{"formula": "Si2H6 adsorbed on Ru(0001) precovered with 3.1 Me-amd per nm²", "case": "1.59 nm² cell, Me-amd: N,N'-dimethylacetamidinate", "xc": "r2SCAN+rVV10//rev-vdW-DF2", "remark": "a rough estimate, and no saddle", "penetration barrier through the adlayer, relative to the gas-phase molecule [eV]": 0.12}
{"formula": "4H-silicon carbide", "case": "Si interstitial (Siᵢ), 4H polytype, charge +1, spin 1/2, about C1 symmetry, nucleus: C with 5 Si at 1.86 to 2.04 Å, 2.0 Å from the atom with the most spin", "xc": "hybrid DFT (HSE06)", "remark": "this charge is never the stable one; probably depends on the cell's size; sensitive to the k-mesh", "atomic spin population (Voronoi partitioning) [electrons]": 0.026, "s-orbital spin population in the atom's PAW sphere [electrons]": 0.009}
{"formula": "decomposition of surface-bound IrCl(CO)₃ to surface-bound Ir(CO)₃ and Cl on Ir(111) with 21.3 coadsorbed B atoms per nm²", "case": "slab area 1.03 × 10⁻¹⁴ cm² per cell", "xc": "harmonic transition-state theory on r2SCAN+rVV10//rev-vdW-DF2", "remark": "the same calculation in rev-vdW-DF2 missed its lab check on clean surfaces' barriers; the surface itself rearranges; the layer rearranges into a higher form than its reference, and a lower one may exist; the search may have missed a lower arrangement of the layer; no saddle, as the path falls straight to the products; may be too fast, as any rise to the separated fragments isn't counted", "log10 of the reactive uptake coefficient per gas-surface collision at T = 300 °C": 0.0}
{"formula": "zinc-blende indium phosphide", "case": "Ti substitutional on In (Ti_In), charge +1, atom: In with 4 P at 2.55 to 2.61 Å, 4.2 Å from the defect", "xc": "HSE06 ΔSCF on r2SCAN geometries", "remark": "such values missed their lab check, which had only other elements; one k-point can split like atoms by about 0.3 eV", "E_B(In 3d) − E_B(In 3d, perfect crystal) [eV]": 0.29}
{"formula": "β-Si3N4(0001) with 6.0 NH2 and 6.0 NH per nm²", "case": "band of the antisymmetric N-C stretch of CH3 bonded to N (2 modes per cell) at the reacting site before the step N-Hf(NH2)(NMe2)2* + NH3 → N-Hf(NH2)2(NMe2)* + HNMe2 (earlier: Hf(NMe2)4 binds at N-H and loses NMe2 as HNMe2, then NH3 replaces the grafted group's NMe2 with NH2, releasing HNMe2), 1.5 nm² cell", "xc": "r2SCAN+rVV10", "avg. bond length (stretching bonds) [Å]": 1.446, "Cartesian spring constant between the bonded atoms along the internuclear axis [eV/Å²]": 20.4}
{"formula": "diffusion of the Al self-interstitial along the (112)[1-10] symmetric tilt grain boundary in θ-CuAl2", "xc": "RPBE", "remark": "not checked against measurements; the defect's lowest form includes an antisite, and might come apart", "defect formation energy at the boundary minus that of the same defect in bulk CuAl₂ [eV]": -0.89}
{"formula": "a-In-Zn-O (cation ratio In:Zn = 1:3)", "case": "O atom (bonded to 4 Zn; 3.05 Å from the defect) at an O vacancy (charge 0; the missing O was bonded to 1 In and 3 Zn; nearest metals Zn at 1.5 Å, Zn at 1.5 Å, In at 2.1 Å, Zn at 2.5 Å and Zn at 3.0 Å)", "xc": "LAK on r2SCAN geometries", "remark": "such values missed their lab check; a learned potential made the glass; it may ionize in a larger cell", "C_Q(¹⁷O) [MHz]": -2.18}
{"formula": "the gas-phase protolysis BBr3 + CH3CH2OH → BBr2OCH2CH3 + HBr", "xc": "transition-state theory with Eckart tunneling on CCSD(T)//ωB97X-D3(BJ)", "remark": "the same calculation in ωB97M-V missed its lab check on rates; its basis overbinds saddles with such heavy atoms, so the barrier is probably too low", "log10 of the high-pressure-limit rate constant (cm³ molecule⁻¹ s⁻¹) at 100 °C": -15.7, "log10 of the high-pressure-limit rate constant (cm³ molecule⁻¹ s⁻¹) at 200 °C": -15.5, "log10 of the high-pressure-limit rate constant (cm³ molecule⁻¹ s⁻¹) at 300 °C": -15.3, "log10 of the high-pressure-limit rate constant (cm³ molecule⁻¹ s⁻¹) at 400 °C": -15.2}
{"formula": "W₂N (ditungsten nitride)", "sg": "I4₁/amd, no. 141", "case": "free-standing (100) slab, 0.43 nm thick,, thickness of 2 atomic planes", "xc": "PBEsol on rescaled r2SCAN geometries", "remark": "this method missed its lab check on elements' work functions", "work function [eV]": 4.38}
{"formula": "MgO (magnesium oxide)", "sg": "Fm-3m, no. 225", "case": "B-Li pair (B_Mg–Li_Mg), most stable configuration of each charge state", "xc": "DFT (r2SCAN)", "remark": "the supercell may bias an open shell's anisotropy; not checked against measurements", "lowest (most negative or least positive) strain derivative of the formation energy among defect orientations, (001) biaxial tension, charge state -1, Fermi level at the valence band maximum [meV/%]": -25, "upper bound over defect orientations of the formation energy change per unit tensile biaxial strain in the (001) plane, charge -1, Fermi level at VBM [meV/%]": 7, "strain derivative of the defect formation energy for uniaxial stress along [110] (tensile strain positive), charge state -1, E_F at the VBM, minimum over defect orientations [meV/%]": -45, "max. dE_f/dε over orientations (uniaxial stress ∥ [110], tensile ε > 0, q = -1, E_F = E_VBM) [meV/%]": 43}
{"formula": "gaseous Cr(CO)4", "case": "name: tetracarbonylchromium", "xc": "G0W0@ωB97X-D3(BJ)//ωB97X-D3(BJ)", "remark": "not checked against measurements", "BE of occupied level 1 (levels counted from the highest, degeneracies grouped) [eV]": 7.8, "BE of occupied level 2 (levels counted from the highest, degeneracies grouped) [eV]": 8.0, "BE of occupied level 3 (levels counted from the highest, degeneracies grouped) [eV]": 14.0, "BE of occupied level 4 (levels counted from the highest, degeneracies grouped) [eV]": 14.2, "BE of occupied level 5 (levels counted from the highest, degeneracies grouped) [eV]": 15.0, "BE of occupied level 6 (levels counted from the highest, degeneracies grouped) [eV]": 15.4}
{"formula": "NiSi₂ (nickel disilicide)", "sg": "Fm-3m, no. 225", "case": "solute W atoms, chemical potentials bounded by the elemental phases or spontaneous vacancy formation, competing compounds not considered", "xc": "PBEsol on r2SCAN geometries", "remark": "not checked against measurements", "equilibrium interstitial diffusion activation energy Q in the Ni-rich limit, measured from its lowest-energy site [eV]": 5.45, "equilibrium interstitial diffusion activation energy Q in the Si-rich limit, measured from its lowest-energy site [eV]": 5.45}
{"formula": "CoSi₂ (cobalt disilicide)", "sg": "Fm-3m, no. 225", "case": "chlorine atoms randomly occupying cobalt lattice sites, concentration 17% on the cobalt sublattice, 5.8 per 100 sites overall", "xc": "r2SCAN on PBEsol geometries", "remark": "many defects may have changed form on relaxing; not fully relaxed", "N(E_F) [states/(eV atom)]": 0.20}
{"formula": "Sb-doped Σ5 (001) twist grain boundary in fcc Cu", "case": "area per solute atom of 0.64 nm²", "xc": "DFT (r2SCAN)", "remark": "not checked against measurements", "free surface segregation energy E_seg (bulk Cu substitutional reference, most stable site on either fracture surface, exothermic negative) [eV]": -1.99}
{"formula": "amorphous In-Ga oxide (In:Ga = 1:1)", "case": "Ga atom (bonded to 4 O; 3.73 Å from the defect) at an O vacancy (charge +2; the missing O was bonded to 1 In and 2 Ga; nearest metals In at 2.4 Å, Ga at 2.9 Å, In at 3.3 Å, Ga at 3.4 Å and Ga at 3.5 Å)", "xc": "DFT (r2SCAN)", "remark": "such values missed their lab check; a learned potential made the glass; includes a lasting rearrangement of the glass", "⁷¹Ga QCC (C_Q) [MHz]": 8.6, "asymmetry η_Q of the quadrupole coupling tensor": 0.67}
{"formula": "interstitial oxygen in amorphous InGaZnO₄ quenched at 3 K/ps", "case": "at a site where it rests at charge 0 as a peroxide ion, with O bonded to In at 2.19 Å, In at 2.22 Å, Zn at 2.26 Å, and O bonded to Ga at 2.10 Å, Zn at 2.11 Å, Fermi level at the conduction band minimum, against ½O2", "xc": "hybrid DFT (HSE06)", "remark": "a learned potential made the glass; not checked against measurements, and a related check on crystals missed; one site in one model", "E^f (q = -2) [eV]": -1.39}
{"formula": "monoclinic hafnium oxide", "sg": "P2₁/c, no. 14", "case": "C-Sc pair (C_O–Sc_Hf), charge +1, spin 1, on the O site with 3 Hf at a mean 2.08 Å, about C1 symmetry, nucleus: O with 3 Hf at 2.05 to 2.12 Å, 2.74 Å from the atom with the most spin", "xc": "r2SCAN on HSE06 geometries", "remark": "the ground state is unsure; in a test radical the isotropic part was over 25% off the all-electron value", "¹⁷O hyperfine coupling (A_xx + A_yy + A_zz)/3 [MHz]": -9.14, "axial component of the ¹⁷O hyperfine tensor, (A∥ − A_iso)/2 [MHz]": -4.13}
{"formula": "crystalline BP (F-43m) containing 3.12 Si_P impurities per hundred P sites (1.3×10²¹ cm⁻³)", "case": "without spin-orbit coupling, periodic arrangement of neutral dopant atoms, undoped bulk r2SCAN cell dimensions", "xc": "DFT (r2SCAN)", "remark": "the same calculation in HSE06 missed its lab check", "calculated hole-induced band gap change in the pristine host (jellium model, equal carrier density) [eV]": 0.020, "optical effective mass for the same hole doping modelled by a uniform neutralising background instead of dopants [m₀]": 0.417, "unscreened plasma energy of the pristine host with as many holes and a uniform compensating background charge [eV]": 2.11}
{"formula": "diffusion of the interstitial H along the (131) twin boundary in C54 TiSi₂", "case": "axes ordered a < b < c", "xc": "RPBE", "remark": "not checked against measurements", "migration energy barrier in the [10-1] direction [eV]": 0.72, "in-plane diffusion barrier normal to [10-1] [eV]": 0.77, "excess migration barrier over bulk for the easiest direction [eV]": 0.34, "migration barrier in the easiest direction minus the bulk's, plus the segregation energy [eV]": 0.07}
{"formula": "Re(0001) whose terrace holds 3.8 O atoms per nm²", "case": "etch step *ReO2 + *O → ReO3(g) (the Re is an adatom, and takes O from the terrace), periodic surface cell, 1.05 nm² in area", "xc": "r2SCAN+rVV10", "remark": "the open-shell product is less sure", "ZPE(separated products) − ZPE(reactants) [eV]": -0.02}
{"formula": "non-crystalline Ga₂O₃", "case": "O atom (neighbours Ga at 1.83 Å (which has 4 O), Ga at 1.86 Å (4 O), Ga at 1.92 Å (5 O)), quenched sample no. 5, free of defects", "xc": "r2SCAN ΔSCF", "remark": "not checked against measurements; a learned potential made the glass", "core-electron binding energy shift ΔCEBE of O 1s from the O mean in the defect-free film [eV]": 0.30}
{"formula": "Zn2SnO4 (P4122) with F on 6.25% of the O sites (3.1×10²¹ cm⁻³)", "case": "periodic array of neutral dopants, site beside 3 Zn and 1 Sn, at the undoped r2SCAN lattice, a competing form, moved to the site beside 2 Zn and 2 Sn, site symmetry 1", "xc": "DFT (r2SCAN)", "remark": "not checked against measurements", "energy relative to the favoured configuration with site symmetry 1 [eV]": 0.23, "average F nearest-neighbor distance [Å]": 2.276, "shortest nearest-neighbour bond length at the fluorine atom [Å]": 2.129, "longest first-neighbour distance around the fluorine atom [Å]": 2.427, "F offset from the regular lattice position [Å]": 0.16}
{"formula": "Mg atom inserted into amorphous CaMgSi₂O₆", "case": "ground-state site in each structural model, averaged over models", "xc": "r2SCAN+rVV10 on r2SCAN geometries", "remark": "not checked against measurements; a learned potential made the glass", "(2+/0) charge transition level above the VBM [eV]": 3.50}
{"formula": "the third intermediate in the aqueous cleavage of the Ti-O bond of Ti(OH)3-OSi(OH)3 (a cluster model of a silicate of Ti) by H2O2 (keeping its O-O bond)", "case": "3 further explicit waters, etchant at 1 mol/L, a path on which the metal first binds the new group; at this point: with the bond whole and a new group other than water on the metal", "xc": "ωB97M-V/SMD//B3LYP-D4", "Ti–O(leaving group) Wiberg bond index": 0.79, "IAO charge on the central Ti atom [e]": 1.47, "q_IAO(leaving O) [e]": -0.93}